compound  case  functional  remark  energy of the crystal that it was cut from relative to the bulk monoclinic (P21/c) phase [meV per cation]
free-standing Hf0.5Zr0.5O2 slab (parent phase: polar orthorhombic Pca21, orientation: (101), cation layers: 8)  polar along c, alternating Hf/Zr cation planes, lateral lattice relaxed (areas as cut), bare surfaces named after the polarization direction as cut  r2SCAN+rVV10  not checked against measurements  38.7
a free-standing (011) film of 5 cation layers cut from polar orthorhombic (Pmn21) HfO2  indexed on a 3.4 × 5.1 × 3.8 Å cell, with 1 × (OH⁻ added on the positive face and H⁺ added on the negative face) per 43 Å² cell, faces named by its polarization as cut  PBEsol on r2SCAN+rVV10 geometries  not checked against measurements  115.1
a free-standing (110) film of 6 cation layers cut from tetragonal (P42/nmc) ZrO2  indexed on a 3.6 × 3.6 × 5.2 Å cell, 2×1 cell, bare, held to its symmetry  LDA on r2SCAN+rVV10 geometries  not checked against measurements  54.7